{"compound": "the aqueous reaction HF + GeH2F(GeH3) → GeHF2(GeH3) + H2", "system": "undissociated molecules at 1 mol/L in pure water, no explicit solvent", "method": "PBE0-D3(BJ)/SMD//B3LYP-D4", "remark": "checked against only a few measurements; the continuum hydrates HF too weakly", "Gibbs energy of reaction at 25 °C [kJ/mol]": -36.1}
{"compound": "the aqueous reaction H2O2 + Ge(GeH3)3(SiH2OH) → H2O + Ge(GeH3)3(OSiH2OH)", "system": "undissociated molecules at 1 mol/L in pure water, no explicit solvent", "method": "LC-ωPBE-D3(BJ)/SMD//B3LYP-D4", "remark": "checked against only a few measurements", "Gibbs energy of reaction at 25 °C [kJ/mol]": -431.6}
{"compound": "process SiF(SiH3)3 + H2O → HF + Si(OH)(SiH3)3 in the aqueous phase", "system": "1 M undissociated species in pure water, implicit solvent only", "method": "ωB97M-V/C-PCM//B3LYP-D4", "remark": "checked against only a few measurements", "Gibbs energy of reaction at 25 °C [kJ/mol]": 28.6}
{"compound": "process NH3 + Si(OH)3(OSiH3) → Si(OH)3(NH2) + SiH3(OH) in the aqueous phase", "system": "1 M undissociated species in pure water, implicit solvent only", "method": "ωB97M-V/SMD//B3LYP-D4", "remark": "checked against only a few measurements", "Gibbs energy of reaction at 25 °C [kJ/mol]": 49.1, "electronic energy of reaction [kJ/mol]": 53.6}